DFT results

According to r2SCAN+rVV10 with HSE06 band edges, anti-Ruddlesden-Popper Ca4P2O (001) covered by tetragonal HgCdTe2 (001) [zincblende (100)] has a VBM of the film relative to the substrate of 0.487 eV and a CBM of the film relative to the substrate of -1.12 eV.

At the r2SCAN+rVV10 with HSE06 band edges level, trigonal Se (10-10) covered by α-SnWO4 (110) shows a VBM of the film relative to the substrate of -0.568 eV and a CBM of the film relative to the substrate of -0.365 eV.

According to r2SCAN+rVV10 with HSE06 band edges, cubic TiPtGe (110) covered by cubic LaP (100), coincidence cell 2 has a VBM of the film relative to the substrate of 0.0567 eV and a CBM of the film relative to the substrate of -1.37 eV.

According to r2SCAN+rVV10 with HSE06 band edges, P4/nmm NdOBr(001) on I-42d CdSnP2(100) (remark: 4f levels left out) has a VBM of the film relative to the substrate of -2.17 eV and a CBM of the film relative to the substrate of 2.12 eV.

According to r2SCAN+rVV10 with HSE06 band edges, rock-salt MgO (100) covered by trigonal Li2CeP2 (0001) has a VBM of the film relative to the substrate of 2.54 eV and a CBM of the film relative to the substrate of -2.71 eV.

According to r2SCAN+rVV10 with HSE06 band edges, P-4m2 InGaSb2(100) [zincblende (110)] on I-42d ZnSiAs2(110) has a VBM of the film relative to the substrate of 0.193 eV and a CBM of the film relative to the substrate of -1.39 eV.

At the r2SCAN+rVV10 with HSE06 band edges level, orthorhombic ZrGeTe4 (010) covered by orthorhombic Sb2S3 (100) shows a VBM of the film relative to the substrate of -0.869 eV and a CBM of the film relative to the substrate of 0.278 eV.

At the r2SCAN+rVV10 with HSE06 band edges level, P-4m2 InGaAs2(001) [zincblende (100)] on I-42d ZnSiAs2(101) shows a VBM of the film relative to the substrate of 0.133 eV and a CBM of the film relative to the substrate of -1.00 eV.

According to r2SCAN+rVV10 with HSE06 band edges, scheelite CaWO4 (001) covered by tetragonal CaMoO4 (001) has a VBM of the film relative to the substrate of 0.0895 eV and a CBM of the film relative to the substrate of -0.672 eV.

At the r2SCAN+rVV10 with HSE06 band edges level, rhombohedral SrZrN2 (10-14) covered by orthorhombic RbO (001) shows a VBM of the film relative to the substrate of 0.415 eV and a CBM of the film relative to the substrate of 2.77 eV.

At the r2SCAN+rVV10 with HSE06 band edges level, antifluorite Li2O (111) covered by cubic InP (111)A, coincidence cell 2 shows a VBM of the film relative to the substrate of 2.12 eV and a CBM of the film relative to the substrate of -3.16 eV.

According to r2SCAN+rVV10 with HSE06 band edges, orthorhombic AlGaN2 (100) [wurtzite (11-20)] covered by orthorhombic BaI2 (100) has a VBM of the film relative to the substrate of -0.150 eV and a CBM of the film relative to the substrate of -0.641 eV.

According to r2SCAN+rVV10 with HSE06 band edges, rhombohedral Al2O3 (01-12) covered by orthorhombic Cs2P3 (001) has a VBM of the film relative to the substrate of 6.14 eV and a CBM of the film relative to the substrate of -0.666 eV.

At the r2SCAN+rVV10 with HSE06 band edges level, hexagonal GaN (0001)A covered by rhombohedral RbLaO2 (0001), coincidence cell 2 shows a VBM of the film relative to the substrate of 2.31 eV and a CBM of the film relative to the substrate of 3.86 eV.

According to r2SCAN+rVV10 with HSE06 band edges, cubic Si (100) covered by rhombohedral KLuS2 (10-11), coincidence cell 2 has a VBM of the film relative to the substrate of -1.61 eV and a CBM of the film relative to the substrate of 0.558 eV.

At the r2SCAN+rVV10 with HSE06 band edges level, cubic GaP (111)B covered by monoclinic PbTi3O7 (001), coincidence cell 2 shows a VBM of the film relative to the substrate of -2.02 eV and a CBM of the film relative to the substrate of -0.946 eV.

According to r2SCAN+rVV10 with HSE06 band edges, orthorhombic CaH2 (001) covered by double perovskite Ca3WO6 (001), coincidence cell 2 has a VBM of the film relative to the substrate of -1.22 eV and a CBM of the film relative to the substrate of -0.733 eV.

At the r2SCAN+rVV10 with HSE06 band edges level, rock-salt LiF (100) covered by cubic NaF (100) shows a VBM of the film relative to the substrate of 0.632 eV and a CBM of the film relative to the substrate of -2.38 eV.

According to r2SCAN+rVV10 with HSE06 band edges, tetragonal BaTiO3 (100) covered by monoclinic ZrSe3 (001) has a VBM of the film relative to the substrate of 1.24 eV and a CBM of the film relative to the substrate of -1.09 eV.

At the r2SCAN+rVV10 with HSE06 band edges level, monoclinic ZnAs2 (010) covered by rhombohedral TlBiTe2 (10-11) shows a VBM of the film relative to the substrate of -0.0894 eV and a CBM of the film relative to the substrate of -0.773 eV.

According to r2SCAN+rVV10 with HSE06 band edges, R-3c AlF3(11-20) on Fm-3m CaS(100) has a VBM of the film relative to the substrate of -5.89 eV and a CBM of the film relative to the substrate of 1.46 eV.

At the r2SCAN+rVV10 with HSE06 band edges level, Fm-3m KF(100) on Cmcm Ta3N5(110) shows a VBM of the film relative to the substrate of -4.11 eV and a CBM of the film relative to the substrate of 2.05 eV.

According to r2SCAN+rVV10 with HSE06 band edges, orthorhombic YF3 (010) covered by tetragonal ZnGeP2 (110) has a VBM of the film relative to the substrate of 5.47 eV and a CBM of the film relative to the substrate of -2.98 eV.

At the r2SCAN+rVV10 with HSE06 band edges level, tetragonal SnO2 (100) covered by cubic ScAuSn (110) shows a VBM of the film relative to the substrate of 3.62 eV and a CBM of the film relative to the substrate of 0.921 eV.